Simulation summary

[RPBE+D3] GeC (germanium carbide), 2D sheet: VBM depth below vacuum = 4.7 eV
[PBEsol+D3(BJ)] In2SeS [Cm, #8], 2D sheet, 2 ML: VBM depth below vacuum = 5.4 eV
[PW91] γ-CuBr [F-43m], (110) surface, 11.8 Å film (remark: doubtful: the cells may differ in a second way, such as a distortion that only some of them made, so their differences needn't come from the stated change): VBM depth below vacuum = 5.4 eV
[vdW-DF-cx] In3Se2S [Cm], sheet, 2 layers (remark: doubtful): VBM depth below vacuum = 5.8 eV
[HSE03] PtSe2 (platinum(IV) selenide), 2D sheet: VBM depth below vacuum = 6.1 eV
[DFT (PBE)] Fe2SbAsS2 [Pc, #7], (010) facet, 17.4 Å thick film (remark: doubtful): VBM depth below vacuum = 4.8 eV
[LAK] hafnium tin sulfide HfSn2S6, 2D sheet: VBM depth below vacuum = 7.1 eV
[DFT (PBEsol)] low cristobalite (silicon(IV) oxide), (001) facet, 15.8 Å thick film: VBM depth below vacuum = 8.1 eV [lab value: SiO2 (amorphous): ionisation energy 9.4 eV]
[RPBE] ZnSiN2 [R-3m], (11-20) surface, 8.5 Å film: VBM depth below vacuum = 4.9 eV
[revPBE] In3P2Sb [P3m1, #156], (11-20) facet, 6.5 Å thick film: VBM depth below vacuum = 4.8 eV
[HSE06 hybrid DFT] lutetium yttrium nitride Lu2YN3 [Immm, #71], (010) facet, 7.2 Å thick film: VBM depth below vacuum = 3.7 eV
[DFT-LDA] CdSiNSb [P3m1, #156], (11-20) facet, 7.8 Å thick film: VBM depth below vacuum = 5.1 eV
[r2SCAN meta-GGA] α-PbF2 [Pnma], (010) surface, 7.7 Å film: VBM depth below vacuum = 6.9 eV
[HSE06 hybrid DFT] MoTe2 (molybdenum(IV) telluride), 2D sheet: VBM depth below vacuum = 5.2 eV
[DFT (PBE)] Ta2O5 (ditantalum pentoxide) [Cmmm, #65], (010) facet, 13.1 Å thick film: VBM depth below vacuum = 5.6 eV
[DFT-LDA] W2SSe3 [C2/m, #12], 2D sheet, 2 ML: VBM depth below vacuum = 5.5 eV